{"compound": "gaseous P(vinyl)3", "system": "name: trivinylphosphine", "method": "binary-encounter-Bethe (BEB) theory on G0W0 levels//ωB97X-D3(BJ)", "remark": "not checked against measurements", "total electron-impact ionization cross section at 70 eV [Å²]": 19.7, "total electron-impact ionization cross section at 100 eV [Å²]": 18.8, "total electron-impact ionization cross section at 200 eV [Å²]": 14.5, "total electron-impact ionization cross section at 500 eV [Å²]": 8.34, "total electron-impact ionization cross section at 1000 eV [Å²]": 5.01}